Computed values

the gas-phase reaction Li(tfac) → Li + tfac (tfac: trifluoroacetylacetonato) was studied in a collision-limit estimate on ωB97M-V//PBE0-D3(BJ) (remark: not checked against measurements), where its log10(k∞,max/s⁻¹) at 200 °C equals -38.5, its log10(k∞,max/s⁻¹) at 300 °C equals -28.8 and its log10(k∞,max/s⁻¹) at 400 °C equals -22.0. Within a collision-limit estimate on r²SCAN-D4//PBE0-D3(BJ), the gas-phase reaction CrO2(OH)2 → CrO2(OH) + OH (remark: not checked against measurements) is found to have a log10(k∞,max/s⁻¹) at 200 °C of -21.8, a log10(k∞,max/s⁻¹) at 300 °C of -14.8 and a log10(k∞,max/s⁻¹) at 400 °C of -9.8. the gas-phase reaction InMe2(SiH3) → InMe(SiH3) + Me was studied in a collision-limit estimate on ωB97M(2)//PBE0-D3(BJ) (remark: not checked against measurements), where its log10(k∞,max/s⁻¹) at 200 °C equals -12.1, its log10(k∞,max/s⁻¹) at 300 °C equals -6.9 and its log10(k∞,max/s⁻¹) at 400 °C equals -3.3. the gas-phase reaction BH → B + H was studied in a collision-limit estimate on ωB97M(2)//PBE0-D3(BJ) (remark: not checked against measurements), where its log10(k∞,max/s⁻¹) at 200 °C equals -22.2, its log10(k∞,max/s⁻¹) at 300 °C equals -15.6 and its log10(k∞,max/s⁻¹) at 400 °C equals -10.9. the gas-phase reaction Cu(acac)(PH3) → Cu(acac) + PH3 (acac: acetylacetonato) was studied in a collision-limit estimate on CCSD(T)//PBE0-D3(BJ) (remark: not checked against measurements), where its log10(k∞,max/s⁻¹) at 200 °C equals 2.0, its log10(k∞,max/s⁻¹) at 300 °C equals 4.5 and its log10(k∞,max/s⁻¹) at 400 °C equals 6.3. Within a collision-limit estimate on ωB97M-V//PBE0-D3(BJ), the gas-phase reaction BF2Cl → BF2 + Cl (remark: not checked against measurements) is found to have a log10(k∞,max/s⁻¹) at 200 °C of -40.1, a log10(k∞,max/s⁻¹) at 300 °C of -30.2 and a log10(k∞,max/s⁻¹) at 400 °C of -23.2. the gas-phase reaction Fe(C4H6)(CO)3 → Fe(CO)3 + butadiene (C4H6: butadiene) was studied in a collision-limit estimate on PBE0-D3(BJ) (remark: not checked against measurements), where its log10(k∞,max/s⁻¹) at 200 °C equals -3.6, its log10(k∞,max/s⁻¹) at 300 °C equals 0.8 and its log10(k∞,max/s⁻¹) at 400 °C equals 3.8. Within a collision-limit estimate on r²SCAN-D4//PBE0-D3(BJ), the gas-phase reaction Zr(GeH3)Cl3 → ZrCl3 + GeH3 (remark: not checked against measurements) is found to have a log10(k∞,max/s⁻¹) at 200 °C of -6.3, a log10(k∞,max/s⁻¹) at 300 °C of -2.1 and a log10(k∞,max/s⁻¹) at 400 °C of 0.9. the gas-phase reaction HfCl3(NSi2H6) → HfCl3 + NSi2H6 (NSi2H6: disilylamido) was studied in a collision-limit estimate on ωB97M(2)//PBE0-D3(BJ) (remark: not checked against measurements), where its log10(k∞,max/s⁻¹) at 200 °C equals -34.3, its log10(k∞,max/s⁻¹) at 300 °C equals -24.9 and its log10(k∞,max/s⁻¹) at 400 °C equals -18.3. the gas-phase reaction CaF2 → CaF + F was studied in a collision-limit estimate on CCSD(T)//PBE0-D3(BJ) (remark: not checked against measurements), where its log10(k∞,max/s⁻¹) at 200 °C equals -48.0, its log10(k∞,max/s⁻¹) at 300 °C equals -36.8 and its log10(k∞,max/s⁻¹) at 400 °C equals -28.9. the gas-phase reaction Mo(PF3)6 → Mo(PF3)5 + PF3 was studied in a collision-limit estimate on ωB97M-V//PBE0-D3(BJ) (remark: not checked against measurements), where its log10(k∞,max/s⁻¹) at 200 °C equals 0.7, its log10(k∞,max/s⁻¹) at 300 °C equals 4.2 and its log10(k∞,max/s⁻¹) at 400 °C equals 6.6. the gas-phase reaction HfCl3(NHMe) → HfCl3 + NHMe was studied in a collision-limit estimate on r²SCAN-D4//PBE0-D3(BJ) (remark: not checked against measurements), where its log10(k∞,max/s⁻¹) at 200 °C equals -25.8, its log10(k∞,max/s⁻¹) at 300 °C equals -18.1 and its log10(k∞,max/s⁻¹) at 400 °C equals -12.7.